| compound | space group | system | functional | remark | calculated energy band gap [eV] | experiment |
|---|---|---|---|---|---|---|
| Ba5SrLa2In8 | I4/mmm | +2% biaxial strain in the (100) plane | r2SCAN+SOC | - | 0.0 | - |
| trigonal Ba₃ScTi₂O₉ | P3̄m1 | keeping the Ba₃ScMn₂O₉ lattice | DFT-PBEsol | - | 0.0 | - |
| orthorhombic SrZrO₃ | Pnma | biaxial ε∥ = +1%, (100) plane | PBE0 | - | 6.0 | - |
| K4CdZnSn2 | Cm | - | DFT (r2SCAN) | - | 0.3 | - |
| tetragonal FeAg₈ | I4/mmm | - | PBEsol+SOC | - | 0.0 | - |
| orthorhombic PbRuO₃ | Pnma | pressure: 4 GPa | hybrid DFT (HSE06) | doubtful: the cell isn't fully relaxed | 0.0 | - |
| orthorhombic Mg₂AlSi₂ | Immm | +1.6% [010] uniaxial strain | DFT-PBEsol | - | 0.0 | - |
| tetragonal Ag₅F₄I | I4/m | biaxial ε∥ = +1.5%, (001) plane | hybrid DFT (HSE06) | - | 1.7 | - |
| tetragonal ordered Ti₃Al₀.₅In₀.₅N | P4/mmm | - | hybrid DFT (HSE06) | - | 0.0 | - |
| trigonal Ga₃Al₃P₄Sb₂ | P3m1 | - | DFT (r2SCAN) | - | 0.3 | - |
| tetragonal NaLiBeGeSe₄ | I4̄ | -0.5% [001] uniaxial strain | SCAN0 | - | 3.9 | - |
| Cr2Se2ClI | Pmm2 | - | HSE12s | - | 1.1 | - |
| gamma-GeTe | - | - | mBEEF | - | 0.4 | GeTe (R3m): optical gap 0.8 eV (crystalline, approximate absorption edge, probably Burstein-shifted above the true gap) |
| monoclinic Lu₃ScGe₄ | Cm | biaxial ε∥ = -1%, (010) plane | DFT-PBEsol | - | 0.0 | - |
| orthorhombic Hf₃Nb | Cmcm | - | DFT (r2SCAN) | - | 0.0 | Hf0.75Nb0.25 (alloy): band gap 0 eV (a metal, no gap) |
| rhombohedral Nb₃CrC₃ | R3m | biaxial ε∥ = +1.5%, (0001) plane | r2SCAN-L | - | 0.0 | - |
| orthorhombic CrB₂ | Cmmm | ↑↓↑↓ spin order | DFT-PBEsol | - | 0.0 | CrB2 (P6/mmm): band gap 0 eV (a metal, no gap) |
| tetragonal SrCu₂GeS₄ | I4̄2m | - | hybrid DFT (HSE06) | - | 1.8 | SrCu2GeS4 (trigonal): band gap 2.8 eV |
| trigonal ordered In₀.₇₅Ga₀.₂₅Se | P3m1 | -2.4% [112̄0] uniaxial strain | PBE0@PBE | - | 1.9 | - |
| cubic CsRbCdNiF₆ | F4̄3m | (111)-layered antiferromagnetic order | hybrid DFT (HSE06) | - | 5.6 | - |
| tetragonal ordered Cs₀.₅Na₀.₅Br | P4/nmm | biaxial ε∥ = +0.75%, (001) plane | hybrid DFT (HSE06) | - | 5.1 | - |
| orthorhombic Ga₂AlAs₂P | Imm2 | - | hybrid DFT (HSE06) | - | 2.1 | - |
| TiMoSe4 | Cmm2 | on the lattice of WMoSe4 | hybrid DFT (HSE06) | - | 0.0 | - |
| Mg3S2Se | R3m | - | r2SCAN0 | - | 4.9 | - |
| orthorhombic MoCo₅Pt₆ | Immm | pressure: 6 GPa | DFT-PBEsol | - | 0.0 | - |
| tetragonal AgAlGeO₄ | I4̄ | I4̄ ordered phase, 100% dissimilar pairs | DFT-PBEsol | - | 1.5 | - |
| monoclinic AgGaOS | P2₁/c | - | DFT-PBEsol | - | 0.7 | - |
| orthorhombic Mg₃MoN₃ | Cmcm | - | hybrid DFT (HSE06) | - | 0.0 | - |
| Bi2S2ICl | P3m1 | - | PBEsol+D3 | - | 0.8 | - |
| trigonal CoNi₄Al₅ | P3m1 | (0001)-plane biaxial strain: -3.6%, cell clamped out of plane | hybrid DFT (HSE06) | - | 0.0 | - |
| trigonal InTe₂ | P3̄m1 | biaxial ε∥ = +0.5%, (101̄0) plane | HSEsol | - | 0.0 | - |
| CSe2 | P42/mnm | at 3 GPa, started as P42/mnm | DD-RSH-CAM | - | 2.6 | - |